Computed values

With GGA-PBEsol, we obtain for Chevrel-phase Mo6InSe8 [R-3] (+1% biaxial strain in the (0001) plane) a strain normal to the (0001) plane of -0.606 %.

With SevenNet-0 (machine-learned potential), we obtain for CoWGe [No. 189] a bulk modulus of 242 GPa.

Calculations on Ga5P2As3 [No. 44] (-2% uniaxial strain along [010]) with PET-OMAD-S (machine-learned potential) yield an energy relative to the unstrained cell of 2.983 meV/atom and a uniaxial stress, positive in tension of -2.227 GPa.

With rSCAN, we obtain for Rb2Au2Ti2PN3 [Fmm2] a calculated band gap of 1.0 eV.